{"compound": "Se⁺ + NH2⁻ ion-pair channel in electron collisions with gas-phase Se(NH2)", "method": "B2GP-PLYP-D3(BJ)//ωB97X-D3(BJ)", "remark": "not checked against measurements", "thermochemical threshold energy at 0 K [eV]": 11.66}
{"compound": "the gas-phase ion-pair formation e⁻ + AsH2 → AsH⁺ + H⁻ + e⁻", "method": "PBE0-D3(BJ)//ωB97X-D3(BJ)", "remark": "not checked against measurements", "thermochemical threshold energy at 0 K [eV]": 11.92}
{"compound": "the gas-phase dissociative electron attachment e⁻ + PdF2 → PdF + F⁻", "method": "r2SCAN-D4//ωB97X-D3(BJ)", "remark": "not checked against measurements; a ground state's spin is unsure", "thermochemical threshold energy at 0 K [eV]": 0.21}
{"compound": "dissociative (e,2e) reaction of gas-phase LuBr3 leading to neutral LuBr2 and the Br⁺ ion", "method": "r2SCAN-D4//ωB97X-D3(BJ)", "remark": "not checked against measurements", "thermochemical threshold energy at 0 K [eV]": 16.43}
{"compound": "gas-phase CO⁺ formation via e⁻ + Mn(CO)3 → Mn(CO)2 + CO⁺ + 2e⁻", "method": "r2SCAN-D4//ωB97X-D3(BJ)", "remark": "not checked against measurements", "thermochemical threshold energy at 0 K [eV]": 14.95}
{"compound": "dissociative (e,2e) reaction of gas-phase IrBr(CO) leading to neutral Ir(CO) and the Br⁺ ion", "method": "r2SCAN-D4//ωB97X-D3(BJ)", "remark": "not checked against measurements", "thermochemical threshold energy at 0 K [eV]": 14.81}
{"compound": "the gas-phase dissociative ionization e⁻ + Mo(C2H4)(CO)3 → Mo(C2H4)(CO)2 + CO⁺ + 2 e⁻", "method": "B2GP-PLYP-D3(BJ)//ωB97X-D3(BJ)", "remark": "not checked against measurements", "thermochemical threshold energy at 0 K [eV]": 16.04}
{"compound": "gas-phase electron-impact dissociative ionization LuBr + e⁻ → Lu⁺ + Br + 2e⁻", "method": "CCSD(T)//ωB97X-D3(BJ)", "remark": "not checked against measurements; includes a large, rough spin-orbit shift", "thermochemical threshold energy at 0 K [eV]": 10.14}
{"compound": "the gas-phase dissociative electron attachment e⁻ + CuCl2 → CuCl + Cl⁻", "method": "CCSD(T)//ωB97X-D3(BJ)", "remark": "not checked against measurements", "thermochemical threshold energy at 0 K [eV]": -1.04}
{"compound": "the gas-phase dissociative ionization e⁻ + C2HF3 → C2F3 + H⁺ + 2 e⁻", "system": "parent molecule: trifluoroethylene", "method": "r2SCAN-D4//ωB97X-D3(BJ)", "thermochemical threshold energy at 0 K [eV]": 18.39}
{"compound": "gas-phase dissociative ionization e⁻ + SnMeI2 → SnI2 + CH3⁺ + 2 e⁻", "method": "ωB97M-V//ωB97X-D3(BJ)", "remark": "not checked against measurements", "thermochemical threshold energy at 0 K [eV]": 10.88}
{"compound": "gas-phase dissociative ionization e⁻ + CH2NMe2 → CH3N(CH)CH3 + H⁺ + 2 e⁻", "system": "parent molecule: dimethylaminomethyl radical", "method": "r2SCAN-D4//ωB97X-D3(BJ)", "remark": "not checked against measurements", "thermochemical threshold energy at 0 K [eV]": 16.80}